Computed values

Formula & System & Functional & Remark & log10 of the uptake rate on TiN(100) over that on SiO$_{2}$ at 250 °C & log10 of the uptake rate on TiN(100) over that on SiO$_{2}$ at 400 °C & log10 of the uptake rate on TiN(100) over that on SiO$_{2}$ at 550 °C \\
\hline
bare TiN(100) vs. a-SiO$_{2}$, σ(OH) = 4.1 nm⁻² & initial uptake of MoCl5 after the inhibitor thiophene (100 Pa; a full layer wherever it stays), P$_{prec}$ = 10 Pa & transition-state theory on rev-vdW-DF2//r2SCAN+rVV10 (no better than guessing on published processes) & this method missed its lab check on sticking probabilities; first steps on ideal surfaces, not a film's selectivity; one patch of a glass that a learned potential made; the slab has a lower form; this approach missed its lab check on selectivity; uptake on SiO2 may be too low; uptake on TiN(100) is rough & 2.0 & 2.5 & 2.8 \\